DFT results

With ωB97M-V/C-PCM//B3LYP-D4, we obtain for Ge-Si bond breaking by OH⁻(aq) in SiGe modeled as a Ge(SiH3)(OH)2-SiH3 cluster (no explicit water beyond the model, etchant concentration 1 mol·L⁻¹, associative mechanism) (remark: this method missed its lab check; with so few waters the separated reactants lie too high, so the etchant seems too reactive) a free energy of the pre-reaction complex with respect to the isolated reactants at 25 °C of -44.2 kJ mol⁻¹, a Gibbs energy of activation for TS1 measured from the separated reactants (Ge-O formation and H transfer, 25 °C) of -16.5 kJ mol⁻¹, a Gibbs energy change from the separated reactants to the first intermediate (adduct) at 25 °C of -43.6 kJ mol⁻¹, a Gibbs free energy change ΔG on going from the separated reactants to the second TS (Ge–Si scission) at 25 °C of -20.1 kJ mol⁻¹, a second-intermediate free energy referenced to the free reactants (bond broken, entering group bonded to the centre, 25 °C) of -22.8 kJ mol⁻¹ and a Gibbs free energy change at 25 °C from the isolated reactants to the third transition state (transfer of hydrogen) of -0.9 kJ mol⁻¹.

Calculations on substitutional vanadium on the Si site complexed with a C-site vacancy in 4H-SiC (P6_3mc, hexagonal) (4H polytype, charge -2, spin 1/2, on the hexagonal site of C and the quasi-cubic site of Si, about Cs symmetry, nucleus: Si with 4 C at 1.85 to 1.90 Å, 2.99 Å from the atom with the most spin, mean of 2 alike) with HSE06 hybrid DFT yield an integrated spin magnetization in the atom's Voronoi volume of 0.004 electrons, a l = 0 projected spin population in the atom's PAW sphere of 0.002 electrons, an atomic p spin population ρp (PAW sphere) of 0.001 electrons and a d-orbital spin population in the atom's PAW sphere of 0.001 electrons.

Calculations on Sr-doped polar orthorhombic (Pca2_1) Hf0.5Zr0.5O2 with Sr on 3.12% of cation sites, compensating vacancies on 1.56% and uncompensated vacancies on 1.56% of the O sites (no applied stress, random alloy modelled by one Zr16Hf15SrO62 SQS, single-domain, axis convention: 1 the longest axis, 3 parallel to P on the fluorite-referenced branch) with DFT-LDA (remark: not checked against measurements) yield a C44 of 83 GPa, a C55 of 85 GPa and a C66 of 120 GPa.

Calculations on substitutional Ca on the Al site complexed with an O-site vacancy in alpha-Al2O3 (R-3c, rhombohedral) (charge +1, atom: Ca with 7 O at 2.10 to 2.87 Å, part of the defect) with r2SCAN meta-GGA yield a net Bader charge on Ca in the ground state of 1.51 e.

Calculations on the elementary step cyclo[C(CH3)CH2CH2CH2CH2]* → cyclo[C(CH3)CH2CH2CH2CH]* + H* on ScSi(010) (Sc/Si termination, lattice parameters c < a < b) with RPBE//rev-vdW-DF2 (remark: not checked against measurements) yield a reaction energy with each species adsorbed separately of 0.13 eV.

Calculations on an ordered monolayer of the thiol C10H5F17S (R-SH → RS* + ½ H2, R = 1H,1H,2H,2H-perfluorodecyl) on bare Nb(110) surface (molecules packed at 3.26 per nm², 1 to a cell) with optB88-vdW on rev-vdW-DF2 geometries (remark: this kind of calculation missed its lab check; such changes were mostly too negative; noisy by about 0.05 eV) yield a coating-induced work function change of 0.14 eV.

With RPBE on rescaled r2SCAN geometries, we obtain for a free-standing wire, 1.16 nm across and running along [2-1-10], of Cu2Al3 (P-3m1, trigonal) (30 atoms/cell, cell formula Al18Cu12) (remark: not checked against measurements) an energy ΔE above the bulk crystalline phase (T = 0 K) of 0.398 eV/atom and an excess energy per unit nominal surface area at 0 K of 1.23 J m-2.

Calculations on the O self-interstitial in ordered Hf0.5Zr0.5O2 (Pc, monoclinic) (total magnetic moment 1 μB for q = -1 and 0 μB for q = -2) with r2SCAN meta-GGA (remark: one charge is never the lowest (negative U); such values missed their lab check) yield an energy of the effective phonon mode at charge -1, 1D configuration coordinate for the -1/-2 transition of 28 meV, a lattice relaxation energy in charge state -2, starting from the relaxed structure of charge state -1 of 1.61 eV, a Huang–Rhys factor for lattice relaxation after the charge-state change -1 → -2, evaluated in charge state -2 of 42, an energy of the effective phonon mode at charge -2, 1D configuration coordinate for the -1/-2 transition of 34 meV and an emission bandwidth at 0 K for electron capture by a center of charge -1 of 0.60 eV.

With DD-PBE0 on HSE06 geometries, we obtain for substitutional Cd on the Si site in α-quartz SiO2 (P3_221, trigonal) (charge +2, spin 2, about C2 symmetry, nucleus: Si with 4 O at 1.58 to 1.68 Å, 1.68 Å from the atom with the most spin, mean of 4 alike) (remark: a lower, rearranged state exists; the ground state is unsure; the isotropic part lacks core polarization) an isotropic hyperfine interaction with the ²⁹Si nucleus of 8.62 MHz and a silicon-29 dipolar hyperfine coupling constant (A∥ − A_iso)/2 of -0.24 MHz.

With ωB97M-V/C-PCM//B3LYP-D4, we obtain for the oxidative attack of HO2⁻ on the Si–Si bond of the SiHF2–SiH3 cluster model of Si in water (3 further explicit waters, etchant at 1 mol/L, a second alternative to the lowest path found, multistep oxidation) (remark: this method missed its lab check; rough, as a constrained structure stands in for a saddle) a ΔG‡(25 °C, largest rise from reactants or any earlier minimum) of 39.9 kJ mol⁻¹.

Calculations on a C atom (bonded to 2 H, C and Zn) of intact adsorbed ZnEt2 on clean W(110) surface (surface coverage 0.88 nm⁻²) with r2SCAN on r2SCAN+rVV10 geometries (remark: at best metastable, as a reacted form is lower) yield a net Bader charge of the carbon atom in the ground state of -0.31 e, a q_Bader(C) with the core hole (hole charge included) of -1.13 e and a core-hole-induced increase in the adsorbate's Bader electron count (overestimates CT) of 0.60.

Calculations on an O atom (bonded to 2 In and 2 Zn; 3.62 Å from the defect) at interstitial H (charge +1; as a hydroxyl; nearest metals In at 2.6 Å, Zn at 2.6 Å, In at 2.7 Å, In at 2.7 Å and In at 3.0 Å) in amorphous In-Zn mixed oxide with a molar In-to-Zn ratio of 2:1 with r2SCAN meta-GGA (remark: such values missed their lab check; a learned potential made the glass; includes a lasting rearrangement of the glass) yield an electric quadrupole coupling constant C_Q of the O-17 nucleus of -3.31 MHz and a quadrupole asymmetry parameter η of 0.51.

Calculations on an additional magnesium atom in the amorphous CaMgSi2O6 matrix (average of the lowest-energy sites of the cells) with PBEsol on r2SCAN geometries (remark: not checked against measurements; a learned potential made the glass) yield a charge-state transition level (2+/0) referenced to the VBM of 3.10 eV.

Calculations on substitutional Ru on the Al site in AlN (charge -1, spin 1, about C3v symmetry, nucleus: N with 4 Al at 1.86 to 1.89 Å, 4.8 Å from the atom with the most spin, mean of 6 alike) with r2SCAN on HSE06 geometries (remark: the ground state is unsure) yield a ¹⁴N quadrupole coupling constant e²qQ/h of -0.41 MHz and an integrated spin magnetization in the atom's Voronoi volume of 0.007 electrons.

Calculations on the surface step MoO2Br2* + Al* → MoO2Br* + AlBr* on an Mo(110) slab carrying 14.3 preadsorbed Al atoms per nm² (1.12 nm² surface supercell) with r2SCAN+rVV10//rev-vdW-DF2 (remark: the same calculation in rev-vdW-DF2 missed its lab check on clean surfaces' barriers; an adsorbed state may be short-lived; it may split as it lands) yield an Ea relative to separately adsorbed reactants of 1.07 eV.

Calculations on Ni(CH2CHCH2)Cp adsorbed on Ni/Si-terminated NiSi(111) precovered with 4.3 I per nm² (1.16 nm² surface supercell) with RPBE//rev-vdW-DF2 (remark: the same calculation in rev-vdW-DF2 missed its lab check on clean surfaces; it binds differently on the clean surface) yield a change in adsorption energy relative to the clean surface (positive = weaker binding) of 1.34 eV.

Calculations on a free-standing wire, 1.26 nm across and running along [111], of TiN (Fm-3m, cubic) (96-atom Ti48N48 repeat unit, axial transport at 300 K) with PBEsol on rescaled r2SCAN geometries (remark: not checked against measurements) yield a ballistic conductance Gb with EF shifted by -0.2 eV of 4.76 G₀, a ballistic conductance Gb with EF shifted by -0.1 eV of 4.82 G₀, a ballistic conductance Gb with EF shifted by +0.1 eV of 5.21 G₀ and a ballistic conductance Gb with EF shifted by +0.2 eV of 6.37 G₀.

With DD-PBE0 on HSE06 geometries, we obtain for substitutional Li on the Zn site complexed with substitutional Sn on the Ga site in InGaZnO4 (P2/m, monoclinic) (Ga and Zn ordered in rows, charge +1, spin 1/2, about C1 symmetry, nucleus: O with 2 Ga at 1.91 to 2.12 Å and 2 Zn at 1.97 to 2.01 Å, 2.69 Å from the atom with the most spin) a ¹⁷O isotropic hyperfine coupling constant of -6.68 MHz, an anisotropic part b of the ¹⁷O hyperfine interaction (A∥ = a_iso + 2b) of -7.30 MHz, a quadrupolar coupling constant χ of oxygen-17 of -2.09 MHz and an integrated spin magnetization in the atom's Voronoi volume of 0.038 electrons.

Calculations on single H atom on Al3Sc(111) terminated by both Al and Sc, bearing 3.0 C5H5 per nm² (2.03 nm² surface supercell) with rev-vdW-DF2 (remark: this method missed its lab check on clean surfaces; the surface itself rearranges; may include a further rebuilding of the surface; the clean surface's cell may differ in width) yield a change in adsorption energy relative to the clean surface (positive = weaker binding) of 0.11 eV.

Calculations on HCOO adsorbed on Ru(10-15) precovered with 1.8 (Cp) per nm² (1.69 nm² cell) with rev-vdW-DF2 yield a Bader charge on the adsorbate (net) of -0.64 e, a ΔWF on adsorption of -0.09 eV and a largest harmonic frequency of the adsorbed species of 2938 cm-1.

Calculations on Mo on Zr's site in monoclinic ZrO2 (P21/c) (charge -1, spin 3/2, about C1 symmetry, nucleus: O with 2 Zr at 2.04 to 2.12 Å and 1 Mo at 2.12 Å, 2.12 Å from the atom with the most spin) with r2SCAN on HSE06 geometries yield a quadrupolar coupling constant χ of oxygen-17 of -1.96 MHz and an integrated spin magnetization in the atom's Voronoi volume of 0.068 electrons.

With r2SCAN meta-GGA, we obtain for an In atom (bonded to 5 O; 3.59 Å from the defect) at interstitial H (charge +1; as a hydroxyl; nearest metals Zn at 2.4 Å, Ga at 2.5 Å, Zn at 2.5 Å, In at 2.9 Å and In at 3.1 Å) in In-Ga-Zn oxide (amorphous, 3:2:1 metal atomic ratio) (remark: such values missed their lab check, which had only other elements; a learned potential made the glass) an indium-115 quadrupolar coupling C_Q of 283 MHz and a quadrupole asymmetry parameter η of 0.55.

Calculations on the aqueous-phase process [Pb(C6H5N3)(H2O)4]²⁺ + H2O → [Pb(C6H4N3)(H2O)5]⁺ + H⁺ (ligand, in any protonation state: benzotriazole) with r2SCAN-D4/SMD//B3LYP-D4 with no outer waters and a literature proton hydration energy (remark: the same calculation in ωB97M-V/SMD missed its lab check; the method's mean absolute error on like measurements is 4.0 log units) yield an acid dissociation exponent at 25 °C of 4.7.

Calculations on 4H-SiC (P63mc) with Cd on 6.25% of the C sites (3.0×10²¹ cm⁻³) (periodic array of neutral dopants, site beside 4 Si (hexagonal), at the undoped r2SCAN lattice, site symmetry 3m, no spin-orbit coupling) with HSE06 on r2SCAN geometries (remark: not checked against measurements; the structure may be peculiar to so small a cell; another form is close in energy, and other methods may prefer it) yield an unfolded valence-band group velocity relative to the undoped host at the one-hole-per-dopant Fermi level of 0.73, an unfolded VB spectral weight retention at the one-hole-per-dopant level of 64 %, a Cd orbital weight in the valence band at EF for one hole per dopant of 0.3 % and an undoped-host share of the valence band on the replaced atom at the Fermi level for one hole per dopant of 4.6 %.

With DFT (PBEsol), we obtain for fluorine atoms randomly occupying aluminum lattice sites in Al (Fm-3m, cubic) (c = 2.9/100 per lattice site) (remark: many defects may have changed form on relaxing) a minimum interatomic distance r_min for F-F pairs of 2.34 Å, a minimum F–Al nearest-neighbor distance of 1.83 Å and a minimum interatomic distance r_min for Al-Al pairs of 2.69 Å.

With ωB97M-V//r2SCAN+rVV10, we obtain for Zr(NMe2)4 adsorbed on hydroxylated wurtzite ZnO(0001), with 5.6 bridging OH per nm² (coverage 0.92 per nm², intact) (remark: not checked against measurements; the slab has an unscreened polarization field; a bond of the surface opens) an adsorption energy E_ads (negative = exothermic) of -3.49 eV.

With LAK on r2SCAN geometries, we obtain for an O atom (bonded to 4 In at 2.15 to 2.26 Å) in amorphous In-Zn mixed oxide with a molar In-to-Zn ratio of 5:1 (non-defective cell, melt-quench realization 6) (remark: such values missed their lab check; a learned potential made the glass) an electric quadrupole coupling constant C_Q of the O-17 nucleus of 2.23 MHz.

Calculations on the etch step F2(g) → F (on a further Ge) + F (on a further H), with the surface's Ge-Ge and Ge-H parted, which frees HF, with the surface's Ge-Ge formed (the first reaction of F2 near the Ge-Ge back bond of (*Ge)(*GeH)GeF2; once the site has reacted with 1 HF) on (110)-oriented germanium in which every top surface atom carries one H atom (1.36 nm² supercell) with r2SCAN+rVV10 (remark: its k-points omit Γ, so the gap may be too wide) yield a highest occupied level of the slab relative to the vacuum level before reaction of -5.24 eV and a slab LUMO energy vs. vacuum before the reaction step of -3.19 eV.

Calculations on SiHCl3* → SiCl3* + H* on tetragonal MoSi2(112), Si-terminated, 8.1 CO nm⁻² precoverage (1.24 nm² surface supercell) with harmonic transition-state theory on RPBE//rev-vdW-DF2 (remark: the surface itself rearranges; the layer rearranges into a lower form than its reference; an adsorbed state may be short-lived; the layer has a lower arrangement that the search missed; counts from the reactant's rearranged layer; the top may be too high, as its layer is in a higher form than the reactant's; may include a further rebuilding of the surface; only an estimate, as no saddle converged; may be too fast, as any rise to the separated fragments isn't counted; the reactant is unbound in this method, so this means little) yield a log10 of the rate constant of the forward reaction in s⁻¹ at 200 °C of 4.2, a log10 of the rate constant of the forward reaction in s⁻¹ at 300 °C of 5.5 and a log10 of the rate constant of the forward reaction in s⁻¹ at 400 °C of 6.5.

With LAK with a full core hole on r2SCAN geometries, we obtain for an O atom (of a hydroxyl; neighbours Zn at 2.11 Å (which has 4 O), In at 2.17 Å (5 O), In at 2.34 Å (6 O); H at 0.980 Å; 0.98 Å from the defect) at interstitial H (charge +1; as a hydroxyl; nearest metals Zn at 2.4 Å, In at 2.5 Å, Zn at 2.7 Å, In at 2.8 Å and Ga at 2.8 Å) in In-Ga-Zn oxide (amorphous, 3:1:2 metal atomic ratio) (broadening of 1 eV, energy axis shifted so the ZnO peak matches experiment) (remark: such values missed their lab check; a learned potential made the glass) a rising-edge energy at 0.25 Mb in the O K-edge absorption spectrum of 533.76 eV, a normalized first moment of the O K-edge XAS spectrum over 528–548 eV of 538.74 eV, an oxygen K-edge absorption peak energy (1st of 2 peaks) of 535.8 eV and a hν at the 2nd of 2 O K-edge absorption maxima of 538.2 eV.

With DFT (PBEsol), we obtain for a single W adatom on Cu(100) with Ni in a quarter of its top layer (remark: the same calculation in r2SCAN+rVV10 missed its lab check on metal adatoms; functionals disagree on its spin; the added element's arrangement is assumed) an adsorption energy relative to the free atom (negative = bound) of -4.911 eV.

With harmonic transition-state theory on RPBE//rev-vdW-DF2, we obtain for the elementary step RuO4* → RuO3* + O* on RuSi(110) (CsCl structure, Ru/Si termination) precovered with 6.2 Cl nm⁻² (0.97 nm² surface supercell) (remark: the saddle has no imaginary mode on a rigid slab; the surface itself rearranges; the layer rearranges into a higher form than its reference, and a lower one may exist; the search may have missed a lower arrangement of the layer; may be too fast, as any rise to the separated fragments isn't counted) a log10 of the reactive sticking probability at 300 °C, assuming no blocking by the layer of 0.0.